| formula | symmetry | system | theory | remark | energy of formation [eV per atom] |
|---|---|---|---|---|---|
| CdInAlO4 | R3m | - | GGA-PBEsol | doubtful: it includes the strain energy of another functional's geometry | -2.0 |
| ordered Hf0.6Zr0.4S2 | C2/m, no. 12 | two-dimensional structure, 1L | PBE+D3(BJ) | - | -1.6 |